Crystal  Symmetry  Method  Result
Gd2(CN2)NBr  Cmmm  DFT (r2SCAN)  bulk modulus 88 GPa
HfRh6Si4  P-6m2  DFT (r2SCAN)  shortest Rh–Si bond length 2.36 Å; shortest Hf–Rh bond length 2.98 Å
LaCo2Zn9  I41/amd  DFT (r2SCAN)  total magnetic moment per atom 0.00 μ_B/atom
SrLaFeRuO6  Pc  hybrid DFT (HSE06)  calculated band gap 1.67 eV
ZnNpF6·3H2O  C2/c  DFT (r2SCAN)  calculated band gap 1.54 eV
CaMg2N4W  Pmn2_1  GW (G₀W₀@r²SCAN)  calculated minimum vertical gap between the valence and conduction bands 4.97 eV; QP renormalization factor Z_VBM 0.76; quasiparticle residue at the bottom of the conduction band 0.82; calculated band gap in the presence of spin-orbit coupling 4.70 eV; calculated E_g^dir (with SOC) 4.94 eV
Sr2PaNpO8  P2/m  r²SCAN shifted to the HSE06 gap  refractive index (589 nm, 28° from c) 2.18; refractive index at 589 nm in a direction 35° from the a axis 2.40; n_b(589 nm) 2.57
Fe5MoV6  Immm  DFT (r2SCAN)  Bader partial charge averaged over V sites 0.77 e; Bader partial charge averaged over Mo sites -0.80 e; Bader partial charge averaged over Fe sites -0.76 e